DFT results

compound & space group & case & method & remark & formation energy E_f [eV] \\
\hline
BaZnAsF & P4/nmm, No. 129 & neutral As vacancy (V_As), 32-atom cell, from the pure elements & r²SCAN & doubtful & 2.97 \\
NbTi₃Si₄ & Pmmm, No. 47 & neutral Ti vacancy (V_Ti) (next to 8 Si and 4 Ti), 32-atom cell, from the pure elements & GGA-PBEsol & - & 1.87 \\
ZrSiC₂ & R3m, No. 160 & neutral Zr-on-Si antisite (Zr_Si), 28-atom cell, from the pure elements & GGA-PBE & doubtful: it includes the strain energy of another functional's geometry & -0.21 \\
TiRu₂NbO₈ & Cmmm, No. 65 & neutral H interstitial (Hᵢ), 24-atom cell, from the pure elements & MACE-MPA-0 (machine-learned potential) & - & -0.70 \\
W2GeSi3 & P2/m & neutral Ge-on-Si antisite (next to 1 Ge, 4 Si and 5 W), 24-atom cell, from the pure elements & r²SCAN & - & 0.76 \\
LaGa₂ & Cmmm, No. 65 & neutral O interstitial (Oᵢ), under -2.4% of biaxial strain in the (11-20) plane, 24-atom cell, Ga-rich & MACE-MPA-0 (machine-learned potential) & - & -3.87 \\
TaNbN₂ & P6̄m2, No. 187 & neutral N vacancy (V_N), 36-atom cell, from the pure elements & GGA-PBEsol & - & 3.07 \\
SnGe₃ & P4̄m2, No. 115 & neutral native Ge interstitial (Geᵢ), 32-atom cell, Ge-rich & GGA-PBEsol & - & 2.46 \\
MoSi₄C₅ & P3m1, No. 156 & neutral Mo vacancy (V_Mo), 40-atom cell, from the pure elements & MACE-MPA-0 (machine-learned potential) & - & 3.17 \\
In₂Ga₂Se₃Te & P3m1, No. 156 & neutral In vacancy (V_In) (next to 1 Ga and 3 Te), 32-atom cell, from the pure elements & PBE+rVV10L & doubtful: it includes the strain energy of another functional's geometry & 0.84 \\
Sc₂Ge₂Te₅ & P3̄m1, No. 164 & neutral Cu interstitial (Cuᵢ), 36-atom cell, from the pure elements & rev-vdW-DF2 & - & 0.67 \\
tetragonal PbTiO₃ & P4mm, No. 99 & neutral Ti-on-Pb antisite (Ti_Pb), 30-atom cell, from the pure elements & GGA-PBE & doubtful: it includes the strain energy of another functional's geometry & -1.63 \\
FeB-type LaSi & - & neutral La vacancy (V_La), 32-atom cell, Si-rich & SevenNet-0 (machine-learned potential) & - & 0.48 \\
Sb₄As₃Br₃ & P1̄, No. 2 & neutral Sb vacancy (V_Sb) (site 2 of 2), 40-atom cell, from the pure elements & PBE+D3(BJ) & - & 0.73 \\
Zn2Ti3O8 & R-3m & neutral Zn-on-Ti antisite, 26-atom cell, from the pure elements & r²SCAN & doubtful: it includes the strain energy of another functional's geometry & 8.69 \\
rutile-type SiO₂ & - & neutral H interstitial (Hᵢ), 24-atom cell, O-rich & SevenNet-l3i5 (machine-learned potential) & - & 1.74 \\
InAl₄N₅ & R3m, No. 160 & neutral In vacancy (V_In), 40-atom cell, from the pure elements & MACE-MPA-0 (machine-learned potential) & - & 4.68 \\
TiMo₂Si₆ & C222, No. 21 & neutral B interstitial (Bᵢ), 36-atom cell, from the pure elements & r2SCAN+SOC & doubtful: it includes the strain energy of another functional's geometry & 1.51 \\
Mo2S3Se & P3m1 & neutral F interstitial, 24-atom cell, from the pure elements & PBE+D3(BJ) & - & -0.45 \\
Cd2Hg2Se3Te & Pm & neutral Hg vacancy (next to 3 Se and 1 Te), 32-atom cell, from the pure elements & GGA-PBEsol & - & 1.85 \\
wurtzite AlAs & P6₃mc, No. 186 & neutral Cu interstitial (Cuᵢ), 36-atom cell, Al-rich & DFT-LDA & doubtful: it includes the strain energy of another functional's geometry & 1.78 \\
tetradymite-type Sb₂SeTe₂ & - & neutral Te-on-Se antisite (Te_Se), under +2% of biaxial strain in the (0001) plane, 35-atom cell, from the pure elements & PET-OMat-S+D3(BJ) (machine-learned potential) & - & 0.43 \\
Hf₅C₂N₃ & C2/m, No. 12 & neutral C vacancy (V_C), 30-atom cell, from the pure elements & GGA-PBEsol & - & 1.69 \\
TiSiC2 & P3m1 & neutral O interstitial, 36-atom cell, from the pure elements & DFT-LDA & doubtful: it includes the strain energy of another functional's geometry & -2.19 \\